Formula & System & Functional & Remark & C$_Q$(⁹¹Zr) [MHz] \\
\hline
monoclinic zirconia & Nb on the Zr site complexed with an O vacancy defect, charge 0, spin 1/2, on the O site with 4 Zr at a mean 2.21 Å, about C1 symmetry, nucleus: Zr with 6 O at 2.03 to 2.31 Å, 3.35 Å from the atom with the most spin & PBEsol on HSE06 geometries & not checked against measurements & -27.2 \\